Simulation summary

Ru on the Si site at the (011) twin boundary in MnP-type NiSi, number of solute atoms per unit GB area = 3.01 nm⁻²
functional: PBEsol + Landauer transport
remark: the same calculation in r2SCAN missed its lab check on pure metals' clean boundaries; the solute changed the boundary's structure; may not be converged
ΔγGB (specific resistance change from the clean GB): 0.77 fΩ m²
specific resistance: 2.55 fΩ m²
average reflection probability R: 59.2 %
ballistic Landauer conductance per unit area: 0.2325 ×10¹⁵ S/m²